Calculated properties

rutile SnO2 [P42/mnm], C on O's site, charge +2, atom: Sn with 5 O at 2.00 to 2.08 Å, 2.2 Å from the defect / r²SCAN (remark: the vacancy's electrons may be shared out unevenly) / net Bader charge on Sn in the ground state 2.42 e / shift in the QTAIM atomic charge of Sn from its value in the defect-free crystal -0.16 e